First-principles data

Compound; Space group; Case; Method; Bulk modulus K [GPa]; experiment
V4PtGa3; P-4m2; -; DFT (PBEsol); 172; -
TiFeCoSi; Fm-3m; -; DFT (r2SCAN); 211; -
MgAu; P4_2/mmc; -; DFT (r2SCAN); 95; -
Ba2MgIrO6; P-3m1; -; DFT (r2SCAN); 122; -
ScCrSi; P4/nmm; -; DFT (r2SCAN); 98; -
CaSn2; R-3m; -; DFT (PBEsol); 40; -
KBe5Al4B11O28; P2; -; DFT (r2SCAN); 203; -
CaFe4V2O12; P6_3/mmc; -; r²SCAN+U; 134; -
chalcopyrite zinc germanium arsenide; -; -; DFT (r2SCAN); 70; -
Co5AsO8; R-3m; -; r²SCAN+U; 174; -
rutile manganese difluoride; P4_2/mnm; -; DFT (r2SCAN); 97; bulk modulus 89 GPa (rutile, ultrasonic)
InOsO4; P2_12_12; -; DFT (r2SCAN); 205; -
VCr2C2; Cmcm; spin polarization neglected; DFT (r2SCAN); 305; -
MgW2MoN6; P6_3/mmc; -; DFT (r2SCAN); 319; -
Ba2BiNbO6; Fm-3m; -; DFT (r2SCAN); 138; -
cuprite (dicopper oxide); -; -; DFT (r2SCAN); 127; bulk modulus 111.96 GPa (Cu2O type, adiabatic, Hill average from single-crystal elastic constants, ultrasonic pulse)